Calculated properties

Formula & Space group & Case & Method & Remark & Highest-frequency Γ mode without LO–TO splitting [cm⁻¹] \\
\hline
wurtzite-derived Mg$_{2}$PN$_{3}$ & - & - & DFT (r2SCAN) & without LO-TO splitting & 1007 \\
LaMo2Si2N & I4/mmm & - & HISS & without LO-TO splitting & 1036 \\
ReNbS$_{3}$Se & #156 & - & rVV10 & without LO-TO splitting & 384 \\
PbSrSe$_{2}$ & #166 & - & PET-OMat-S (machine-learned potential) & without LO-TO splitting & 139 \\
MgBe2SeS2 & Cc & +2.4% uniaxial strain along [001] & CHGNet 0.3.0+D3(BJ) (machine-learned potential) & without LO-TO splitting & 492 \\
B3AlP3As & Amm2 & at 1.5 GPa & DFT (PBEsol) & without LO-TO splitting & 697 \\
chalcopyrite CuBSe$_{2}$ & - & biaxial ε$_{∥}$ = -4.5%, (100) plane & DFT (PBEsol) & without LO-TO splitting & 621 \\
CuTaTi & #129 & - & DFT (r2SCAN) & without LO-TO splitting & 258 \\